DFT results

Q: What does HISS give for amorphous indium zinc oxide (In:Zn = 5:1 in atomic ratio) with interstitial hydrogen (Fermi energy at EC, chemical potential set by ½H2) (remark: a learned potential made the glass; the activation energy is too high, to judge by measurements; some of HISS's saddles weren't converged)?
A: The standard deviation over samples of the lowest formation energy plus long-range migration barrier (charge +1) is 0.10 eV.

Task: estimate the HSE06 (relaxed in HSE06) result for amorphous indium gallium oxide (In:Ga = 2:1 in atomic ratio) with interstitial hydrogen (Fermi energy at EC, chemical potential set by ½H2) (remark: a learned potential made the glass; the activation energy is too high, to judge by measurements).
Answer: standard deviation over samples of the lowest formation energy plus long-range migration barrier (charge +1) 0.08 eV

Task: estimate the HISS result for a-InGaZnO4 (cooled at 3 K/ps) with interstitial H (Fermi energy at EC, chemical potential set by ½H2) (remark: a learned potential made the glass; the activation energy is too high, to judge by measurements).
Answer: standard deviation over samples of the lowest formation energy plus long-range migration barrier (charge +1) 0.12 eV